DFT results

NdPd₂Sn₂ [I4/mmm] | DFT (PBEsol) | magnetization M 0.72 Bohr magnetons per atom
TbPdAl₅ [P4/mmm] | LDA+U | mean atomic volume 17.6 Å3/atom
ordered In₀.₅Ga₀.₅P [P3m1], (0001) biaxial strain, ε = -0.75% | vdW-DF-cx | directionally averaged hole effective mass (harmonic mean) 0.194 m₀
InBiSe₂ [C2/c] | r2SCAN meta-GGA | average distance from the Se site to its 4 nearest neighbors 2.782 Å
Fe2Ni7 [P-31m] | PBEsol+SOC | theoretical energy band gap 0.00 eV
Ti₂InN MAX phase, (0001) biaxial strain, ε = -1.5% | r2SCAN meta-GGA | mean atomic volume 14.1 Å3/atom
ordered Hf₀.₇₅Zr₀.₂₅O₂ [P4̄m2], (001) in-plane biaxial strain of -3%, no out-of-plane cell relaxation | DFT (PBEsol) | theoretical energy band gap 4.33 eV
CaTiN₂ [P3m1] | HSE06 hybrid DFT (remark: doubtful: it includes the strain energy of another functional's geometry) | ΔH_f -1.20 eV atom⁻¹